Simulation summary

| Compound | Symmetry | Functional | Remark | Result |
|---|---|---|---|---|
| YMnH₈ | Fm3̄m | PBEsol | - | formation energy per atom -0.19 eV per atom |
| Zr₃Nb₂Si₃N | P6₃/mcm | PBEsol, at 300 K with vibrations | - | PBEsol volume at 300 K including vibrational effects 15.62 Å^3/atom |
| PbTiSe₂ | R3̄m | r2SCAN | the magnetic order is undecided | maximum local moment m_max 0.46 μB; saturation magnetization 0.00 T; absolute spin polarisation at the Fermi level 0.0 %; ferromagnetic stabilization energy relative to the lowest competing magnetic order 0.0 meV per magnetic atom |
| Cd(OH)Cl | P6₃mc | r²SCAN+rVV10, averaged at 300 K | - | average hole effective mass 2.16 m_0 |